crystal & system & functional & remark & minimum S–Rh separation [Å] & S solute Bader net charge [e] & GB expansion along the plane normal, referenced to the clean GB [Å] \\
\hline
S at the Σ7(321)[1̄11] symmetric tilt GB in fcc Rh & on Rh sites, solute coverage 3.7 atoms/nm² & r²SCAN & the solute changed the boundary's structure & 2.23 & -0.33 & -0.03 \\